First-principles data

compound & space group & system & theory & remark & result \\
\hline
β-Si3N4(0001) (6.0 NH2/nm², 6.0 NH/nm²) & - & W atom (in F4H2NW; bonded to 4 F and N, and to N of the surface) of the adsorbed product of the step N-WF5* + NH3 → N-WF4(NH2)* + HF (earlier: WF6 binds at N-H and loses F as HF), coverage 0.67 per nm² & r²SCAN on r²SCAN+rVV10 geometries & the product may have lower forms; less sure, as electrons probably drifted into a level that the hole pulls down & Bader charge of W (with the core hole, counting its charge) 2.82 e; adsorbate's gain of Bader electrons with the core hole (which overstates the charge transfer) 0.58 \\
monoclinic InGaZnO4 & #10 & interstitial hydrogen complexed with nitrogen on the oxygen site (H_i–N_O), Ga and Zn ordered in rows, charge 0, Cs symmetry, local vibrational mode: the 3rd highest of 3, a bend or wag of H across its bond to N & PBEsol at r²SCAN's lattice & - & harmonic wavenumber 882 cm-1 \\
gas-phase insertion Ni(tmeda)Cl2 + SiH2 → Ni(SiH2Cl)(tmeda)Cl & - & tmeda: tetramethylethylenediamine & ωB97X-D3(BJ) & - & reaction entropy at 298 K and 1 bar -182.0 J/(mol K); zero-point contribution to the reaction enthalpy 19.7 kJ/mol \\
HCOO(ads) → CO2(ads) + H(ads) on the Ru(10-15) surface & - & - & RPBE//rev-vdW-DF2 & - & activation barrier from the adsorbed reactant 1.30 eV \\
substrate-free HfO2 film with a thickness of 6 cation layers, cut parallel to the (001) plane of the polar Pca21 crystal & - & polar axis c, 1×2 cell, with 1 × (OH⁻ added on the positive face and H⁺ added on the negative face) per 52 Å² cell & r²SCAN on r²SCAN+rVV10 geometries & not checked against measurements & energy of the crystal that it was cut from relative to the bulk monoclinic (P21/c) phase 61.7 meV per cation \\
SiH2N(C(CH3)(NCH(CH3)2))(CH(CH3)2) adsorbed on the Cu(111) surface & - & - & rev-vdW-DF2 & - & net Bader charge on the adsorbate -0.01 e; work function change on adsorption (one adsorbate per 1.41 nm²) -1.09 eV; highest harmonic wavenumber of the adsorbate 3099 cm-1 \\
van der Waals stack of two oppositely oriented PtS2 monolayers in the AbC AcB arrangement & - & under a vertical pressure of 1 GPa, sites lettered from the bottom, anions in capitals & HSE06 on r²SCAN+rVV10 geometries & not checked against measurements & valence band maximum relative to the vacuum above (at 0.23 of the way from Γ to K) -6.320 eV; share of the valence band maximum on layer 1 from the bottom 54 %; share of the valence band maximum on layer 2 from the bottom 46 %; conduction band minimum relative to the vacuum above (at 0.50 of the way from Γ to M) -4.480 eV; share of the conduction band minimum on layer 1 from the bottom 41 %; share of the conduction band minimum on layer 2 from the bottom 59 % \\
clean W(110) surface & - & C atom (in C2H5S; bonded to 3 H and C) of the adsorbed product of the step EtSH → SEt* + H* (EtSH dissociates at a bond to H), coverage 0.88 per nm² & r²SCAN+rVV10 & the product may have lower forms & bond length C-H 1.09 Å; bond length C-C 1.51 Å; height above the adsorbate-free surface's top heavy atom 3.9 Å \\
H2S adsorbed on bare θ-TaN(0001), ending in Ta & - & coverage 1.12 per nm², intact & RPBE & the same calculation in r2SCAN+rVV10 missed its lab check; the surface is metastable, as it has a lower form; at best metastable, as a reacted form is lower in r2SCAN+rVV10 & adsorption energy (negative if bound) -1.03 eV \\
the reaction SiCl2I2* → SiClI2* + Cl* on Si-terminated MnP-type RhSi(011) (axes b < a < c) & - & - & harmonic transition-state theory on RPBE//rev-vdW-DF2 & a reactant or product has no intact minimum; further bonds break past the saddle; the reactant is unbound in this method, so this means little & log10 of the forward rate constant in s⁻¹ (200 °C) 9.0; log10 of the forward rate constant in s⁻¹ (300 °C) 9.6; log10 of the forward rate constant in s⁻¹ (400 °C) 10.1 \\
gaseous AsF4 & - & name: arsenic tetrafluoride & ωB97M-V//ωB97X-D3(BJ) & not checked against measurements & vertical ionization energy 11.67 eV; vertical electron affinity 3.22 eV; adiabatic electron affinity 4.43 eV; anion vertical detachment energy 5.30 eV \\
CaTiO3 (perovskite, 8 f.u. cell, 7 Hf in place of Ti) & - & one quasi-random cell, stress-free, space group P-1, pseudocubic axes a ≤ b ≤ c, single domain at 0 K and fixed strain & DFT (PBEsol) & the same calculation in r2SCAN+rVV10 missed its lab check; r2SCAN+rVV10 overestimates undoped CaTiO3's permittivity & mean static permittivity 45.7; static permittivity along a 59.5; static permittivity along b 38.8; static permittivity along c 38.7 \\
α-Al2O3 & - & native oxygen interstitial (O_i), in its lowest form at each charge & DD-r²SCAN & not checked against measurements & relaxation volume (charge -2, Fermi level at the valence band top) 11.2 Å³; relaxation volume (charge -2, Fermi level at the conduction band bottom) -4.9 Å³; slope of the formation energy with tensile biaxial strain in the (001) plane (charge -2, Fermi level at the valence band top) -556 meV/%; slope of the formation energy with tensile strain under uniaxial stress along [100] (charge -2, Fermi level at the valence band top, minimum over orientations) -205 meV/%; slope of the formation energy with tensile strain under uniaxial stress along [100] (charge -2, Fermi level at the valence band top, maximum over orientations) -179 meV/% \\
N on O's site in amorphous In-Ga oxide (In:Ga = 1:2) & - & at an O site originally bonded to Ga at 1.88 Å, Ga at 1.91 Å, Ga at 1.95 Å & r2SCAN meta-GGA & a learned potential made the glass; not checked against measurements, and a related check on crystals missed; a single hole may be bound too weakly; one site in one model & effective correlation energy U 0.19 eV \\
YIrSi3 & I4mm & r2SCAN structure & LAK & - & ballistic conductance per area (across the (001) plane) 0.369 ×10¹⁵ S/m²; ballistic conductance per area (across the (100) plane) 0.352 ×10¹⁵ S/m²; ballistic conductance per area (across the (110) plane) 0.357 ×10¹⁵ S/m²; ballistic conductance per area (across the (101) plane) 0.371 ×10¹⁵ S/m²; ballistic conductance per area (across the (111) plane) 0.360 ×10¹⁵ S/m² \\
polar Pca2₁ phase of HfO2 with 3.12 cat.% Ca and compensating vacancies on 1.56% of O sites & - & stress-free, one quasi-random Hf31CaO63 cell, single domain, axis 1 the long one and 3 along the polarization as counted from fluorite & r²SCAN+rVV10 & not checked against measurements & piezoelectric constant e33 -1.30 C/m²; piezoelectric constant e31 -1.36 C/m²; piezoelectric constant e32 -1.44 C/m²; piezoelectric constant e15 -0.20 C/m²; piezoelectric constant e24 0.58 C/m² \\
triclinic ordered Hf0.5Zr0.5O2 & #2 & germanium on the hafnium site (Ge_Hf), an ordered alloy & DD-RSH-CAM & - & distance from the Ge atom to its nearest neighbour, O (charge +2) 1.80 Å; displacement of the Ge atom from the lattice site (charge +2) 0.25 Å; distance from the Ge atom to its nearest neighbour, O (charge 0) 1.85 Å; displacement of the Ge atom from the lattice site (charge 0) 0.20 Å; distance from the Ge atom to its nearest neighbour, O (charge -2) 1.91 Å; displacement of the Ge atom from the lattice site (charge -2) 0.34 Å \\
zincblende BP & #216 & sulfur on the phosphorus site (S_P), in the growth that favours it most, with chemical potentials relative to the elements of -0.69 eV for S and -0.7 eV for P & r²SCAN with HSE06 band edges + a hydrogenic model with r²SCAN's band mass & not checked against measurements & formation energy with Fermi level at valence band top (charge 0) 2.14 eV \\
Si in place of one W atom 5.1 Å below the Si-terminated tetragonal WSi2(112) surface & - & - & RPBE on rescaled rev-vdW-DF2 geometries & the same calculation in rev-vdW-DF2 missed its lab check on pure metals & substitution energy (Si taken from solid Si, W returned to solid W) 3.48 eV \\
polar Pca2₁ phase of HfO2 with 3.12 cat.% Sr and compensating vacancies on 1.56% of O sites & - & (001) film at +3% biaxial strain, one quasi-random Hf31SrO63 cell, single domain, axis 1 the long one and 3 along the polarization as counted from fluorite & r²SCAN+rVV10 & not checked against measurements & piezoelectric constant e33 -2.78 C/m²; piezoelectric constant e31 -4.68 C/m²; piezoelectric constant e32 -2.64 C/m²; piezoelectric constant e15 -0.88 C/m²; piezoelectric constant e24 0.15 C/m² \\
SiI2N(C(CH3)(NCH3))(CH3) adsorbed on Si-terminated IrSi(011) (axes b < a < c) & - & - & optB88-vdW//rev-vdW-DF2 & the same calculation in rev-vdW-DF2 missed its lab check; some starts fell apart, so it may be short-lived & formation energy (against CH4(g), NH3(g), SiH4(g), HI(g) and H2(g)) -0.72 eV \\
zincblende GaAs & - & chlorine on the arsenic site (Cl_As), neutral, Cl relaxed off the site & HSE06 (partly with r²SCAN force constants) + T-matrix and Boltzmann transport & the same calculation in r2SCAN missed its lab check; rough, as an atom is too loosely held to be harmonic & threshold defect concentration (lowering the lattice thermal conductivity at 300 K by 10%) 1.8e+18 cm⁻³; threshold defect concentration (lowering the lattice thermal conductivity at 300 K by 50%) 2.9e+19 cm⁻³ \\
zincblende Si0.5Ge0.5 & - & manganese on the silicon site (Mn_Si), an ordered alloy, in its lowest form at each charge & r2SCAN meta-GGA & not checked against measurements & relaxation volume (charge -2, Fermi level at the valence band top) 6.9 Å³; relaxation volume (charge -2, Fermi level at the conduction band bottom) 12.5 Å³; slope of the formation energy with tensile biaxial strain in the (001) plane (charge -2, Fermi level at the valence band top) -47 meV/%; slope of the formation energy with tensile strain under uniaxial stress along [110] (charge -2, Fermi level at the valence band top) -23 meV/% \\
tetragonal PbTiO3(001) film (space group P4mm) between two short-circuited RuO2-terminated SrRuO3(001) electrodes & - & 21 cation planes thick, ending in PbO, cubic perovskite SrRuO3 strained to fit the film, abrupt single-domain model & RPBE on r²SCAN+rVV10 geometries & the same calculation in r2SCAN+rVV10 missed its lab check; carriers spilled into the film in r2SCAN+rVV10, so barriers and fields reflect a pinned band edge, not the interface; includes any change in the interface's bonding & change in the electron barrier on polarization switching (pointing away from the electrode minus toward it) 1.28 eV \\
ε-ZrH2 & I4/mmm & r2SCAN structure & LAK + Boltzmann transport with a constant mean free path & the same calculation in r2SCAN missed its lab check & apparent carrier density from the size of the mean Hall coefficient at 295 K 1.59 ×10²² cm⁻³; Hall mobility at 295 K per nm of mean free path 2.05 cm²/(V s) \\
reaction MoH2Cp2* → MoHCp2* + H* on Mo(110) precovered with 4.6 H per nm² & - & 1.75 nm² cell & r²SCAN+rVV10//rev-vdW-DF2 & the same calculation in rev-vdW-DF2 missed its lab check on clean surfaces' barriers & activation barrier from the adsorbed reactant 0.34 eV; energy of the transition state relative to the gas-phase reactant -4.58 eV \\
Mo(N(CH3)2)3(NH2) adsorbed on Mo/N-terminated β-Mo2N(001) & - & - & r²SCAN+rVV10//rev-vdW-DF2 & the same calculation in rev-vdW-DF2 missed its lab check & formation energy (against Mo(s), CH4(g), NH3(g) and H2(g)) 2.55 eV \\
MoOCl4* → MoCl4* + O* on the Si-terminated Mo3Si(110) surface & - & - & harmonic transition-state theory on rev-vdW-DF2 & this method missed its lab check on barriers & log10 of the forward rate constant in s⁻¹ (200 °C) 8.1; log10 of the forward rate constant in s⁻¹ (300 °C) 8.9; log10 of the forward rate constant in s⁻¹ (400 °C) 9.6; log10 of the backward rate constant in s⁻¹ (300 °C, per site at unit coverages) 7.6; log10 of the reaction probability per collision from the gas (300 °C) 0.0 \\
a-InGaZnO (In:Ga:Zn = 4:1:1) & - & In atom (bonded to 6 O; 2.38 Å from the defect) at interstitial H (charge -1; as a hydroxyl; nearest metals In at 2.4 Å, In at 2.5 Å, In at 2.8 Å, In at 2.9 Å and In at 2.9 Å) & r2SCAN meta-GGA & not checked against measurements; a learned potential made the glass; it may ionize in a larger cell; metals trap two of the electrons, and in HSE06 such forms are almost never as stable as charge +1; includes a lasting rearrangement of the glass; without the cell's charged background, about 0.2 eV higher per unit of positive charge; with the core hole its sign may differ & initial-state In 1s binding-energy shift (relative to its element's mean in the defect-free film) 0.38 eV; initial-state In 1s binding-energy shift (relative to the same atom without the defect) 0.08 eV \\
TiNF_ad → TiN_ad + F_ad on the (100) facet of TiN terminated by both N and Ti & - & - & rev-vdW-DF2 & this method missed its lab check & activation barrier from the adsorbed reactant 1.72 eV \\
monoclinic HfO2(001)/amorphous SiO2 stack & - & Hf atom (bonded to 2 H at 1.92 to 2.00 Å and 6 O at 2.09 to 2.57 Å; bonded to the added H; 1.3 Å into the monoclinic HfO2 from the interface) at an O vacancy with added 2 H (charge -2; 1.2 Å into the monoclinic HfO2 from the interface) in a stack & HSE06 ΔSCF & atoms' shifts narrowly missed their lab check; one small model of the interface; the frozen core made Hf's shifts 21% too large in test molecules & core-level Hf 4f binding-energy shift (relative to the same atom without the defect) -2.71 eV \\
a Ga vacancy near the interface of pseudomorphic Al0.5Ga0.5N on GaN(0001) & - & 6.0 Å into the Al0.5Ga0.5N from interface 2, the N face, (000-1), of GaN against Al0.5Ga0.5N, at a site bonded to 4 N & HISS & one site in one model; a metastable level in HSE06; the defect moves or rebonds away from this site; the same calculation in HSE06 missed its lab check & transition level above valence band of GaN (+3/+2) 1.15 eV \\